1. amorphous InGaZnO₄, Zn atom (bonded to 3 O; to 4 O without the defect; 1.56 Å from the defect) at an O vacancy (charge 0; the missing O was bonded to 3 In and 1 Zn; nearest metals Zn at 1.6 Å, In at 1.6 Å, In at 2.3 Å, In at 2.5 Å and Ga at 3.6 Å): HSE06 on r2SCAN geometries (remark: such values missed their lab check; a learned potential made the glass) ⁶⁷Zn quadrupole coupling C_Q (eQV_zz/h) -17.8 MHz